DFT results

- gaseous PHMe2⁺, doublet, cation of: dimethylphosphine: ωB97X-D3(BJ) central atom–ligand distance d(P–H) 1.403 Å, central atom–ligand distance d(P–C) 1.788 Å, ∠C–P–C 116 °, angle between the P–C and P–H bonds 111 °
- gaseous PH3: PBE0-D3(BJ) interatomic distance between the central phosphorus atom and the hydrogen atom of the ligand 1.419 Å, IAO net atomic charge on the central phosphorus atom -0.03 e, QTAIM charge on the central P 1.50 e